compound, symmetry, system, method, remark, result
La₃Tl₃S₃TeSe₂, Cm, applied [100]–[010] shear of +1.8%, r²SCAN, -, nearest-neighbor distance averaged over all atoms 3.033 Å; minimum first-shell distance around S 2.855 Å; distance from S to its farthest first-shell neighbor 2.905 Å
MgGa₂SiN₄, Pmm2, in the MgGa₂GeN₄ lattice, r²SCAN, -, nearest-neighbor distance averaged over all atoms 1.845 Å; mean Si-site bond distance (CN = 4) 1.811 Å
NiAs-type SnCu, -, "(0001) biaxial strain, ε∥ = +2%, ε⊥ = 0", r²SCAN, -, nearest-neighbor distance averaged over all atoms 2.623 Å; minimum first-shell distance around Sn 2.740 Å; distance from Sn to its farthest first-shell neighbor 2.740 Å
TiW2O8, C2/m, -, rVV10, -, nearest-neighbor distance averaged over all atoms 1.820 Å; lattice constant a 9.294 Å; lattice parameter b 5.912 Å; β (conventional cell) 95.50 °; mean Ti-site bond distance (CN = 6) 1.961 Å
LuHfZr2, Cmmm, on the lattice of ScHfZr2, PBEsol, -, nearest-neighbor distance averaged over all atoms 3.139 Å; mean Lu-site bond distance (CN = 12) 3.151 Å
Mg₂Co₃In, Cmmm, in the Mg₂Rh₃In lattice, PBEsol, doubtful, nearest-neighbor distance averaged over all atoms 2.696 Å; mean Co-site bond distance (CN = 8) 2.701 Å
BaAgSnSb, Cmcm, on the lattice of BaCuSnSb, r²SCAN, -, nearest-neighbor distance averaged over all atoms 2.915 Å; mean Ag-site bond distance (CN = 5) 2.750 Å
kesterite-type CZTSe, -, applied [110]–[001] shear of +1.5%, r²SCAN, -, nearest-neighbor distance averaged over all atoms 2.438 Å; minimum first-shell distance around Cu 2.409 Å; distance from Cu to its farthest first-shell neighbor 2.419 Å
BaGeAs₂O₈, C2/m, (001) plane strained biaxially by -1%, HSE06, doubtful: two programs disagree under PBEsol, nearest-neighbor distance averaged over all atoms 1.777 Å; minimum first-shell distance around As 1.655 Å; distance from As to its farthest first-shell neighbor 1.699 Å
Cu2TiCl6, R3, on the lattice of Cu2SnCl6, r²SCAN+D3(BJ), -, nearest-neighbor distance averaged over all atoms 2.237 Å; mean Ti-site bond distance (CN = 6) 2.372 Å
HfSH₂, Pmn2₁, in the HfSeH₂ lattice, r²SCAN, -, nearest-neighbor distance averaged over all atoms 2.126 Å; mean S-site bond distance (CN = 14) 2.856 Å
Ti₃RhAl₃Sn₂, P6̄2m, in the Sc₃RhAl₃Sn₂ lattice, r²SCAN, -, nearest-neighbor distance averaged over all atoms 2.668 Å; mean Ti-site bond distance (CN = 11) 3.092 Å
Ti₂NbMoN₂, Imm2, in the Ti₂VMoN₂ lattice, r²SCAN, -, nearest-neighbor distance averaged over all atoms 2.035 Å; mean Nb-site bond distance (CN = 3) 2.038 Å
AlB₂N₃, P4̄m2, "(001) biaxial strain, ε∥ = +1.5%, ε⊥ = 0", HSE06, -, nearest-neighbor distance averaged over all atoms 1.674 Å; minimum first-shell distance around Al 1.823 Å; distance from Al to its farthest first-shell neighbor 1.832 Å
IrPt₂Pd, P4/mmm, in the CoPt₂Pd lattice, r²SCAN, -, nearest-neighbor distance averaged over all atoms 2.696 Å; mean Ir-site bond distance (CN = 12) 2.698 Å
Zr₃Ga, Pmmn, in the Ti₃Ga lattice, r²SCAN, -, nearest-neighbor distance averaged over all atoms 2.735 Å; mean Zr-site bond distance (CN = 12) 2.855 Å
AlGaN₂, R3m, "(0001) biaxial strain, ε∥ = +1.6%, ε⊥ = 0", r²SCAN, -, nearest-neighbor distance averaged over all atoms 1.924 Å; minimum first-shell distance around N 1.893 Å; distance from N to its farthest first-shell neighbor 1.970 Å
In4PSb3, R3m, on the lattice of Ga4PSb3, r²SCAN, -, nearest-neighbor distance averaged over all atoms 2.559 Å; mean In-site bond distance (CN = 4) 2.591 Å
PtRh₂Cd, Cmmm, in the PtRh₂Zn lattice, r²SCAN, -, nearest-neighbor distance averaged over all atoms 2.694 Å; mean Cd-site bond distance (CN = 12) 2.709 Å
SrAl₂P₂, R3̄m, in the SrIn₂P₂ lattice, HSE06, -, nearest-neighbor distance averaged over all atoms 2.701 Å; mean Al-site bond distance (CN = 4) 2.597 Å
Ta4GaSi, I422, on the lattice of Zr4GaSi, r²SCAN, -, nearest-neighbor distance averaged over all atoms 2.788 Å; mean Ta-site bond distance (CN = 15) 3.241 Å
ZrWN, P31m, in the TiWN lattice, r²SCAN, -, nearest-neighbor distance averaged over all atoms 2.056 Å; mean Zr-site bond distance (CN = 3) 2.151 Å
PdTe5, P2/m, +5.4% shear strain between [100] and [010], r²SCAN, -, nearest-neighbor distance averaged over all atoms 2.779 Å; minimum first-shell distance around Te 2.712 Å; distance from Te to its farthest first-shell neighbor 3.544 Å
Zn₂Cu, P4/nmm, in the Ag₂Cu lattice, PBEsol, -, nearest-neighbor distance averaged over all atoms 2.672 Å; avg. 1NN shell distance (Zn site) 2.835 Å
CuSiP₂, I4̄2d, in the CuGeP₂ lattice, r²SCAN, -, nearest-neighbor distance averaged over all atoms 2.294 Å; mean Si-site bond distance (CN = 4) 2.294 Å
V₃Ru, Pm3̄n, in the V₃Co lattice, r²SCAN, -, nearest-neighbor distance averaged over all atoms 2.376 Å; mean Ru-site bond distance (CN = 12) 2.580 Å
MnFePtGa, F4̄3m, in the MnFeNiGa lattice, PBEsol, -, nearest-neighbor distance averaged over all atoms 2.453 Å; mean Pt-site bond distance (CN = 8) 2.453 Å
MoFe₂ScN, P4/mmm, in the MoFe₂GaN lattice, r²SCAN, -, nearest-neighbor distance averaged over all atoms 2.091 Å; mean Sc-site bond distance (CN = 12) 2.761 Å
TaWMoAs₃, R3, in the TaWMoP₃ lattice, r²SCAN, -, nearest-neighbor distance averaged over all atoms 2.474 Å; mean As-site bond distance (CN = 6) 2.480 Å
barium oxide, P6₃mc, in the PbO lattice, r²SCAN+rVV10, -, nearest-neighbor distance averaged over all atoms 2.359 Å; mean Ba-site bond distance (CN = 4) 2.420 Å
CaYZn₂Ge₂, P3̄m1, in the CaYCu₂Ge₂ lattice, PBEsol, -, nearest-neighbor distance averaged over all atoms 2.625 Å; mean Zn-site bond distance (CN = 3) 2.431 Å
AgSb₃O₆, P2/m, in the AgBi₃O₆ lattice, PBEsol, -, nearest-neighbor distance averaged over all atoms 2.113 Å; avg. 1NN shell distance (Sb site) 2.402 Å